Simulation summary

Calculations on substitutional Cl at the Al site of the Σ5 (210)[001] symmetric tilt grain boundary in CsCl-type NiAl (1 solute atom per 0.73 nm²) with DFT-PBEsol (remark: not checked against measurements) yield a segregation energy from a substitutional site in bulk NiAl (negative if bound) (most stable site) of -1.83 eV.